CCSD(T)//ωB97X-D3(BJ) predicts that the gas-phase dissociative electron attachment e⁻ + BF3(NCMe) → BF2(NCMe)⁻ + F (NCMe: acetonitrile) (remark: not checked against measurements) has a thermodynamic threshold (T = 0 K) of 4.92 eV.
r²SCAN-D4//ωB97X-D3(BJ) predicts that gaseous PdOCl⁻ (triplet, anion of: chlorooxopalladium) (remark: the singlet is spin-contaminated, so the true gap is probably about twice this) has an E(singlet) − E(triplet) of 0.43 eV.
transition-state theory on rev-vdW-DF2//r²SCAN+rVV10 predicts that the reaction O-H* + Ru(tmm)(CO)3 → O-Ru(CO)3(tmm·H)* (Ru(tmm)(CO)3 = tricarbonyl(trimethylenemethane)ruthenium) at a full inhibitor layer of butylphosphonic acid (bound by BuPO3H2 + OH* → PC4H10O3* + H2O; 4.5 per nm²), less one molecule per cell, on hydroxylated m-ZrO2(-111) with 4.5 × 10¹⁴ bridging OH/cm² (lateral cell area 1.33 nm², under 10 Pa of gas) (remark: not checked against measurements; a higher saddle may lie on the way; from a constrained structure, not a true saddle; the product can fall back, so it assumes a further step that takes 1 s; the reference layer relaxed to a lower form; the true top may be higher; with estimated vibrations) has a log10(net TOF / s⁻¹) at 150 °C, without competing reactions of -39.4, a log10(net TOF / s⁻¹) at 250 °C, without competing reactions of -34.5 and a log10(net TOF / s⁻¹) at 350 °C, without competing reactions of -31.1.
r²SCAN+rVV10 gives Pca2₁ Hf0.5Zr0.5O2 with 6.25% Ti on the cation sites ((111) thin film under -3% epitaxial strain, equal biaxial, one Hf15Zr15Ti2O64 SQS supercell, single-domain, Cartesian 1 along the longest lattice vector of the polar cell, 3 along +P with fluorite as the zero of polarization) (remark: not checked against measurements) an e33 of -2.36 C/m², an e31 of -1.32 C/m², an e32 of -2.07 C/m², an e15 of -0.19 C/m² and an e24 of 0.82 C/m².
r²SCAN+rVV10 gives a free-standing Hf0.5Zr0.5O2 slab (parent phase: monoclinic P21/c, orientation: (011), cation layers: 8) (4 H2O adsorbed on each side of the slab per 38 Å² cell, alternating Hf and Zr cation planes) (remark: not checked against measurements; some molecules are loosely bound and turn easily; sensitive to the arrangement of H) an abs. face-to-face vacuum-level offset of 0.05 eV and a Δ(E_vac − E_VBM) relative to the bare film (bulk VBM, mean of the two faces) of -1.03 eV.
HSE06-D3(BJ)//r²SCAN+rVV10 gives the etch step (*O)3Ti(OH) + HF(g) + H2O(g) → (*O)3TiF + H2O(g) + H2O(g) (HF replacing OH, with H2O as the proton's relay; Ti in place of the reacting Si atom) on (101)-oriented α-cristobalite SiO2 with 4.9 single surface silanol groups per square nanometer (A_cell = 1.63 nm²) (remark: r2SCAN+rVV10 missed its lab check on barriers; a barrierless path may exist; a higher saddle may lie on the way; the saddle covers only a later part of the step) a kinetic barrier from the starting point of the reaction pathway of 0.07 eV, a TS energy relative to isolated reactants of -1.51 eV and an overall energy barrier (largest increase from any state to a subsequent one, including desorption) of 1.31 eV.
r²SCAN gives a missing O atom next to a F substitutional on O in corundum (aluminum(III) oxide) (energetically preferred configuration in each charge state) (remark: its two charges lie on unlike sites or axes; not checked against measurements) a trap level Et − Ev (+/0) of 5.90 eV, a pressure coefficient of the (+1/0) charge transition level with respect to the valence band edge of 21 meV/GPa and a pressure coefficient of EC − ε(+1/0) of 29 meV/GPa.
ωB97M-V//ωB97X-D3(BJ) predicts that the gas-phase dissociation Hf(OMe)4(OH2)⁺ → Hf(OMe)4⁺ + H2O (remark: not checked against measurements) has a 0 K dissociation energy of 1.15 eV.
ωB97M-V//ωB97X-D3(BJ) gives the gas-phase dissociative ionization e⁻ + TaH2 → TaH⁺ + H + 2 e⁻ (remark: not checked against measurements; a ground state's spin is unsure) a thermodynamic threshold (T = 0 K) of 10.05 eV.
binary-encounter-Bethe (BEB) theory on Hartree-Fock orbitals with an ωB97M-V threshold gives gaseous Si(SiCl3)Cl2 (name: dichloro(trichlorosilyl)silicon) (remark: not checked against measurements) a maximum of the total ionization cross section σ_ion(E) for electron collisions of 19.9 Å² and an electron energy at the ionization cross section maximum of 70 eV.
HSE06 (relaxed in HSE06) gives oxygen interstitial (O_i) in a-In-Ga-Zn-O with In:Ga:Zn = 4:2:3 (at a site where it rests at charge 0 as a peroxide ion, with O bonded to Ga at 1.89 Å, Zn at 2.09 Å, and O bonded to Ga at 2.05 Å, Zn at 2.25 Å, In at 2.40 Å) (remark: a learned potential made the glass; not checked against measurements, and a related check on crystals missed; one site in one model) a correlation energy U of -1.39 eV.
RPBE//rev-vdW-DF2 gives the reaction CH3NC* → CH2NC* + H* on Ru/Si-terminated CsCl-type RuSi(110) an ETS − EIS, with the adsorbed reactant as initial state of 1.93 eV.